Relaxed structures from a DFT study of Ca on Al's site in Ga3AlP4 (P-43m)

They can include metastable forms and reference structures, such as a clean host or a free molecule. Learned potentials proposed many of the starting structures, and made any amorphous part.

A periodic cell (Al5CaGa18P24, charge +1), relaxed in DD-RSH-CAM:
48
Lattice="-5.4595 -5.4595 5.4595 -5.4595 5.4595 5.4595 -5.4595 0 -10.9189" pbc="T T T"
P -9.577 -1.389 -6.8
P -6.837 1.311 -6.829
Ga -8.086 -2.681 -5.51
Al -5.445 -0.009 -5.494
Ga -8.201 2.696 -5.48
P -6.775 -1.338 -4.084
P -9.561 1.341 -4.102
P -4.126 1.362 -4.135
P -9.213 -3.799 -3.746
Ga -2.813 -0.104 -2.815
Ga -13.632 -0.069 -2.728
Ga -8.199 -0.006 -2.742
Ga -10.938 2.701 -2.743
Ga -5.472 2.711 -2.734
Ga -10.974 -2.681 -2.633
P -12.269 1.314 -1.363
P -6.831 1.349 -1.378
P -9.566 4.052 -1.354
P -4.104 -1.396 -1.343
P -9.557 -1.324 -1.318
Ga -8.195 -2.732 0
Al -10.928 0.008 0.047
Al -5.461 0.005 -0.043
Ga -8.193 2.693 0.002
P -12.282 -1.398 1.349
P -6.834 -1.329 1.325
P -9.556 1.349 1.381
P -4.11 1.31 1.357
P -6.815 4.054 1.354
Ga -5.405 -2.683 2.632
Ga -2.739 -0.068 2.717
Ga -8.188 -0.003 2.747
Ga -10.912 2.71 2.74
Ga -5.447 2.693 2.733
Ga -13.571 -0.1 2.815
P -7.173 -3.8 3.745
P -4.05 4.019 4.044
P -9.613 -1.332 4.088
P -6.816 1.339 4.104
P -12.26 1.363 4.138
Ca -5.436 -5.041 5.435
Ga -8.297 -2.68 5.503
Al -10.937 -0.002 5.497
Al -5.457 -0.005 5.458
Ga -8.173 2.702 5.479
P -6.798 -1.393 6.79
P -9.538 1.314 6.828
P -6.851 4.042 6.85

A periodic cell (Al5CaGa18P24, net moment 1 μB), relaxed in DD-RSH-CAM:
48
Lattice="-5.4595 -5.4595 5.4595 -5.4595 5.4595 5.4595 -5.4595 0 -10.9189" pbc="T T T"
P -6.79 1.316 -6.858
Al -5.427 0.01 -5.468
Ga -8.166 -2.656 -5.419
Ga -8.11 2.626 -5.405
P -6.785 -1.299 -4.088
P -9.59 1.365 -4.079
P -9.43 -3.931 -3.94
Ga -10.912 -2.674 -2.685
Ga -5.472 -2.71 -2.718
Ga -8.202 0.011 -2.724
Ga -2.765 0.043 -2.749
Ga -10.974 2.717 -2.694
P -4.091 -1.36 -1.374
P -6.835 1.384 -1.375
P -9.564 4.094 -1.372
P -6.8 -4.076 -1.313
P -9.572 -1.304 -1.318
P -12.303 1.353 -1.298
Ca -16.103 -0.121 -0.162
Al -5.472 0 -0.058
Ga -8.194 -2.698 0.002
Al -10.931 0.016 0.048
Ga -8.214 2.729 -0.007
P -9.575 -4.063 1.334
P -6.831 -1.303 1.329
P -4.085 1.319 1.298
P -12.307 -1.342 1.382
P -9.575 1.384 1.381
P -6.861 4.106 1.354
Ga -5.546 2.625 2.621
Ga -10.931 -2.717 2.726
Ga -5.511 -2.678 2.708
Ga -8.21 0.007 2.728
Ga -2.743 -0.04 2.711
Ga -13.632 0.043 2.788
P -3.741 3.699 3.704
P -6.909 -4.005 4.002
P -4.11 -1.359 4.1
P -9.594 -1.331 4.096
P -6.851 1.358 4.112
Ga -8.212 -2.708 5.419
Al -5.445 0.012 5.434
Al -10.935 -0.002 5.483
Ga -8.23 2.72 5.488
P -6.791 -1.369 6.777
P -9.606 1.356 6.841
P -6.891 4.006 6.877
Ga -8.109 0.062 8.107

A periodic cell (Al5CaGa18P24, charge -1), relaxed in DD-RSH-CAM:
48
Lattice="-5.4595 -5.4595 5.4595 -5.4595 5.4595 5.4595 -5.4595 0 -10.9189" pbc="T T T"
P -6.789 1.314 -6.857
Al -5.426 0.002 -5.502
Ga -8.15 2.675 -5.496
Ca -10.925 -5.414 -5.449
Ga -8.142 -2.678 -5.439
P -6.769 -1.305 -4.102
P -9.556 1.367 -4.099
P -12.425 3.919 -3.95
P -9.382 -3.912 -3.921
Ga -2.769 0.027 -2.777
Ga -10.899 -2.677 -2.685
Ga -5.462 -2.714 -2.721
Ga -13.614 -0.039 -2.745
Ga -8.194 0.004 -2.739
Ga -10.949 2.666 -2.682
P -4.073 -1.374 -1.373
P -6.823 1.379 -1.39
P -9.544 4.074 -1.38
P -6.796 -4.076 -1.314
P -9.567 -1.297 -1.314
P -12.29 1.311 -1.299
Al -5.451 0.008 -0.07
Ga -8.189 -2.696 -0.002
Ga -8.19 2.723 -0.002
Al -10.929 0.005 0.069
P -9.582 -4.075 1.311
P -6.812 -1.296 1.309
P -4.088 1.314 1.299
P -12.306 -1.374 1.373
P -9.558 1.379 1.386
P -6.838 4.074 1.377
Ga -10.918 -2.715 2.717
Ga -5.478 -2.675 2.68
Ga -8.184 0.005 2.734
Ga -2.77 -0.041 2.744
Ga -5.43 2.671 2.68
Ga -13.611 0.027 2.775
P -6.988 -3.916 3.917
P -3.965 3.932 3.956
P -4.13 -1.363 4.131
P -9.608 -1.307 4.097
P -6.823 1.367 4.095
Ga -8.235 -2.682 5.43
Al -10.955 -0.001 5.498
Al -5.463 0.011 5.461
Ga -8.233 2.669 5.49
P -6.795 -1.367 6.789
P -9.595 1.312 6.853

A periodic cell (Al5CaGa18P24, net moment 1 μB), relaxed in DD-RSH-CAM:
48
Lattice="-5.4595 -5.4595 5.4595 -5.4595 5.4595 5.4595 -5.4595 0 -10.9189" pbc="T T T"
Ga -8.178 -0.058 -8.156
P -9.456 3.976 -6.894
P -9.551 -1.372 -6.765
P -6.784 1.326 -6.827
Al -5.432 -0.019 -5.487
Ga -8.16 2.682 -5.469
Ga -8.133 -2.722 -5.408
Al -10.907 0.004 -5.448
P -12.228 -1.376 -4.099
P -6.766 -1.332 -4.084
P -9.544 1.349 -4.084
P -9.439 -4.002 -3.979
P -12.351 3.967 -3.987
Ga -2.807 -0.075 -2.815
Ga -10.868 -2.718 -2.681
Ga -13.6 -0.056 -2.707
Ga -8.181 -0.012 -2.731
Ga -10.921 2.677 -2.688
Ga -5.469 2.734 -2.729
P -6.814 1.36 -1.37
P -9.533 4.067 -1.359
P -6.806 -4.092 -1.327
P -4.075 -1.401 -1.339
P -9.555 -1.316 -1.316
P -12.27 1.319 -1.307
Al -5.439 0.006 -0.051
Ga -8.181 -2.71 -0.01
Ga -8.183 2.708 0.006
Al -10.921 -0.008 0.061
P -9.578 -4.072 1.322
P -6.816 -1.311 1.326
P -4.075 1.294 1.343
P -12.293 -1.381 1.379
P -9.549 1.363 1.387
P -6.801 4.051 1.376
Ga -5.376 -2.642 2.65
Ga -8.177 0.012 2.747
Ga -10.914 2.722 2.744
Ga -5.403 2.673 2.725
Ga -13.629 0.002 2.76
P -7.201 -3.711 3.706
P -9.605 -1.311 4.098
P -6.806 1.354 4.108
Ca -5.646 -5.259 5.283
Ga -8.276 -2.638 5.524
Al -10.955 0.009 5.497
Ga -8.186 2.672 5.512
P -9.557 1.295 6.853

A periodic cell (Al5CaGa18P24, charge +2, net moment 3 μB), relaxed in DD-RSH-CAM:
48
Lattice="-5.4595 -5.4595 5.4595 -5.4595 5.4595 5.4595 -5.4595 0 -10.9189" pbc="T T T"
P -6.77 1.337 -6.839
Ga -8.144 -2.659 -5.471
Al -5.425 0.002 -5.453
Ga -8.105 2.671 -5.418
Ca -10.877 5.234 -5.426
P -6.797 -1.313 -4.088
P -9.555 1.372 -4.101
P -9.396 -3.905 -3.936
Ga -2.759 0.011 -2.762
Ga -10.932 -2.655 -2.693
Ga -5.467 -2.72 -2.741
Ga -8.182 0.018 -2.728
Ga -10.861 2.676 -2.649
P -4.111 -1.344 -1.384
P -6.823 1.381 -1.369
P -9.542 4.11 -1.354
P -6.81 -4.055 -1.34
P -9.547 -1.31 -1.339
P -12.291 1.343 -1.319
Ga -8.191 -2.7 0
Al -10.908 0.005 0.041
Al -5.479 0.001 -0.041
Ga -8.192 2.721 -0.003
P -9.568 -4.058 1.34
P -6.835 -1.317 1.343
P -4.096 1.346 1.309
P -6.847 4.114 1.347
P -12.276 -1.35 1.374
P -9.561 1.384 1.367
P -1.661 -1.645 1.652
Ga -5.528 2.678 2.638
Ga -10.917 -2.723 2.735
Ga -5.466 -2.673 2.702
Ga -8.203 0.013 2.723
Ga -13.609 -0.002 2.771
Ga -2.806 0.062 2.789
P -6.938 -3.96 3.983
P -4.133 -1.354 4.128
P -9.586 -1.319 4.084
P -6.83 1.371 4.092
Ga -8.229 -2.675 5.445
Ga -8.279 2.678 5.399
Al -10.952 -0.003 5.452
Al -5.464 0.039 5.457
P -6.799 -1.355 6.781
P -9.611 1.35 6.831
Ga -8.126 0.063 8.117
P -9.268 -1.647 9.253
